DFT results

Cu2 Hg1 S2 Se1 Si1 Te1 (P1, no. 1), under biaxial strain of -4.5% in the (001) plane; HSE06; lattice parameter a: 5.460 Å; cell length b: 5.468 Å; c: 6.874 Å; calculated density: 6.044 g/cm³; mean nearest-neighbor separation: 2.295 Å; d$_{min}$(Te–first shell): 2.488 Å
Ga2 La1 (Fd$\bar{3}$m, no. 227); SevenNet-l3i5 (machine-learned potential); isotropic aggregate V$_P$: 3.174 km s⁻¹; transverse sound velocity v$_t$ of the polycrystalline aggregate: 1.147 km s⁻¹; θ$_D$ from elastic constants: 137.6 K
Bi3 Fr8 Pd4 Sb1 (Imm2, no. 44); PBEsol; cell volume per atom: 42 Å³ per atom
Cr1 Ga1 (I$\bar{4}$m2, no. 119); optB88-vdW; calculated band-gap energy: 0.0 eV
Mn1 Nb6 Tl1 (Pm$\bar{3}$, no. 200); PET-OMat-S (machine-learned potential); formation energy per atom: 0.2 eV atom⁻¹
Ni2VPO7 (Cm), spins up-up-down; HSE06; magnetic moment per atom: 0.1 μB per atom
Zn2CdO3 (Cmc21); LDA; cell volume per atom: 13 Å³ per atom
Al1 Ca1 Mg1 Sn2 (I$\bar{4}$m2, no. 119); HSE06; calculated band-gap energy: 0.0 eV
stannic oxide (Pbca, no. 61); LDA (remark: doubtful: it includes the strain energy of another functional's geometry); formation energy per atom: -1.8 eV atom⁻¹; vs expt.: SnO2 (tetragonal, P42/mnm): formation enthalpy -580.7 kJ/mol, or -2.006 eV/atom (298 K)
As2 Bi3 La6 Sb1 (C2/m, no. 12); optB88-vdW; density of electronic states g(E) within roughly 0.4 eV on either side of the Fermi level: 0.215 states/eV per atom
Ga1 Nb1 Pt6 (P4/mmm, no. 123); PET-OMat-S (machine-learned potential); Hill-averaged shear modulus G$_H$: 78.05 GPa; Young's modulus E in the Hill approximation: 209.2 GPa; c$_{11}$: 305.0 GPa; c$_{12}$: 172.2 GPa; c$_{13}$: 178.0 GPa; c$_{33}$: 293.5 GPa
Hf4TiVN4 (Cm); r2SCAN; formation energy per atom: -1.6 eV atom⁻¹
Cr1 Mg2 N4 Ta1 (P2/m, no. 10), uniaxially strained by -0.75% along [100]; PBEsol+DMFT; calculated band-gap energy: 0.9 eV
C2 Cr1 N2 V3 (P$\bar{6}$m2, no. 187); MACE-MPA-0 (machine-learned potential); formation energy per atom: -0.5 eV atom⁻¹
Ag1 Al1 In4 Se8 (P$\bar{4}$2m, no. 111); r2SCAN; Hill-averaged shear modulus G$_H$: 15.06 GPa; Young's modulus E in the Hill approximation: 38.62 GPa; c$_{11}$: 46.53 GPa; c$_{12}$: 28.10 GPa; c$_{13}$: 21.37 GPa
S2 Se4 Sn2 V1 (C2/m, no. 12); rev-vdW-DF2; magnetic moment per atom: 0.1 μB per atom
Be1 Cd6 Se5 Te2 (R3m, no. 160); PBEsol; formation energy per atom: -0.5 eV atom⁻¹
Au1 Rh3 (Pm$\bar{3}$m, no. 221); r2SCAN; c$_{44}$: 113.0 GPa; Poisson's ratio ν$_H$ in the Hill approximation: 0.339; isotropic aggregate V$_P$: 4.997 km s⁻¹; transverse sound velocity v$_t$ of the polycrystalline aggregate: 2.468 km s⁻¹; θ$_D$ from elastic constants: 336.9 K
rock-salt mercury(II) oxide, initial structure: rock salt; PBEsol (remark: doubtful); optical constant n at 193 nm: 1.532; vs expt.: HgO (phase not stated): refractive index 2.37 (at 589 nm, lower of two listed values)
Ir5 Zn3 (Cmmm, no. 65); r2SCAN; cell volume per atom: 14 Å³ per atom
C$_4$H$_8$N$_{10}$O$_8$ (P$\bar{1}$, no. 2), 1.5 GPa; LDA; electron effective mass: 3.48 m_e
Li1 O6 Os1 P2 (R3m, no. 160); HSE06; calculated band-gap energy: 1.6 eV
Pb1 Se2 Zn1 (P4/mmm, no. 123), lattice fixed to that of PbCdSe$_2$; r2SCAN; mean nearest-neighbor separation: 2.975 Å; mean Zn-site bond distance (CN = 6): 2.975 Å
Cr1 Fe4 Ta4 V3 (P2/m, no. 10); PBEsol; K$_0$: 254 GPa
Br2 Ga1 I1 (C2/m, no. 12); optB88-vdW; calculated E$_g$ (direct): 2.687 eV
Cd3 Mg1 (Pmmn, no. 59), lattice fixed to that of MgAg$_3$; PBEsol; density of electronic states g(E) within roughly 0.2 eV on either side of the Fermi level: 0.199 states/eV per atom
Mg1 Se6 Zn5 (R3, no. 146); PBEsol; calculated E$_g$ (direct): 1.432 eV
magnesium metavanadate (P$\bar{3}$1m, no. 162); PBEsol; formation energy per atom: -2.4 eV atom⁻¹; vs expt.: MgV2O6 (C2/m): formation enthalpy -2202 kJ/mol, or -2.536 eV/atom (298 K)
As2 Ba2 Ca1 Cd2 Mg1 P2 (Cm, no. 8); PET-MAD-S 1.6 (machine-learned potential); formation energy per atom: -1.0 eV atom⁻¹
BaAsP2 (P-1); HSE06; cell volume per atom: 26 Å³ per atom
Al13 C2 (R$\bar{3}$m, no. 166); r2SCAN; cell volume per atom: 21 Å³ per atom
Hf1 Rh1 Sn1 (Pnma, no. 62); HSE06; calculated band-gap energy: 0.0 eV